chalcopyrite ZnSnP2 (I-42d, tetragonal) was studied in r²SCAN, where its maximum longitudinal piezoelectric stress coefficient equals 0.03 C/m², its largest longitudinal piezoelectric charge coefficient equals 0.2 pC/N, its max. shear d coefficient equals 0.5 pC/N, its abs(dh) equals 0.0 pC/N, its max. longitudinal piezo voltage constant g equals 2.0 mV m/N and its largest electromechanical coupling k_t² equals 0.0 %. Within r²SCAN, GaPO3Se (P1) is found to have a maximum longitudinal piezoelectric stress coefficient of 0.37 C/m², a largest longitudinal piezoelectric charge coefficient of 6.5 pC/N, a max. shear d coefficient of 17.4 pC/N, an abs(dh) of 3.7 pC/N, a max. longitudinal piezo voltage constant g of 146 mV m/N and a largest electromechanical coupling k_t² of 3.5 %. Cd3Se2S (Cc) was studied in r2SCAN+rVV10 and r2SCAN, where its maximum longitudinal piezoelectric stress coefficient equals 0.30 C/m², its largest longitudinal piezoelectric charge coefficient equals 6.6 pC/N, its max. shear d coefficient equals 11.5 pC/N, its abs(dh) equals 0.0 pC/N, its max. longitudinal piezo voltage constant g equals 75.8 mV m/N and its largest electromechanical coupling k_t² equals 1.2 %. Within r2SCAN+rVV10 and r2SCAN, BaIn2Te4 (I422) is found to have a maximum longitudinal piezoelectric stress coefficient of 0.00 C/m², a largest longitudinal piezoelectric charge coefficient of 0.0 pC/N, a max. shear d coefficient of 7.2 pC/N, an abs(dh) of 0.0 pC/N, a max. longitudinal piezo voltage constant g of 0.0 mV m/N and a largest electromechanical coupling k_t² of 0.0 %. ZrSnSi2O7 (C2) was studied in r²SCAN, where its maximum longitudinal piezoelectric stress coefficient equals 2.90 C/m², its abs(dh) equals 1.4 pC/N and its max. longitudinal piezo voltage constant g equals 83.6 mV m/N. AgAlSe2 (P-4m2) was studied in r2SCAN+rVV10 and r2SCAN, where its maximum longitudinal piezoelectric stress coefficient equals 0.16 C/m², its largest longitudinal piezoelectric charge coefficient equals 4.0 pC/N, its max. shear d coefficient equals 8.3 pC/N, its abs(dh) equals 0.0 pC/N, its max. longitudinal piezo voltage constant g equals 54.0 mV m/N and its largest electromechanical coupling k_t² equals 0.4 %. La2Bi4O9 (C2, monoclinic) was studied in r²SCAN, where its maximum longitudinal piezoelectric stress coefficient equals 1.77 C/m², its largest longitudinal piezoelectric charge coefficient equals 24.0 pC/N, its max. shear d coefficient equals 56.4 pC/N, its abs(dh) equals 6.2 pC/N, its max. longitudinal piezo voltage constant g equals 59.5 mV m/N and its largest electromechanical coupling k_t² equals 7.0 %. hexagonal CsCuCl3 (P6122, hexagonal) was studied in r2SCAN+rVV10 and HSE06, where its maximum longitudinal piezoelectric stress coefficient equals 0.00 C/m², its largest longitudinal piezoelectric charge coefficient equals 0.0 pC/N, its max. shear d coefficient equals 2.6 pC/N, its abs(dh) equals 0.0 pC/N, its max. longitudinal piezo voltage constant g equals 0.0 mV m/N and its largest electromechanical coupling k_t² equals 0.0 %.